Simulation summary

Within r2SCAN+rVV10, Ho10In3Bi3 [P-62m] is found to have a mass density of 9.72 g cm⁻³, an energy relative to the most stable decomposition products of -22 meV/atom and a total DOS at the Fermi energy of 0.47 per eV per atom.
orthorhombic Th<sub>3</sub>In<sub>2</sub>C [Cmmm] was studied in r²SCAN, where its mass density equals 9.99 g cm⁻³, its energy relative to the most stable decomposition products equals 15 meV/atom, its cohesive energy (E<sub>coh</sub>) equals 5.46 eV per atom and its total DOS at the Fermi energy equals 0.69 per eV per atom.